First-principles data

Compound, System, Theory, Remark, Change in adsorption energy from the clean surface (positive if weaker) [eV]
RuCp2 adsorbed on Ru(0001) precovered with 7.5 NH per nm², 1.59 nm² cell, r2SCAN+rVV10//rev-vdW-DF2, the same calculation in rev-vdW-DF2 missed its lab check on clean surfaces; it binds differently on the clean surface, 0.43
HI on Cl-precovered Mo(110) (8.9 Cl/nm²), 1.12 nm² cell, rev-vdW-DF2, this method missed its lab check on clean surfaces; an adsorbed state may be short-lived; it binds differently on the clean surface, 0.71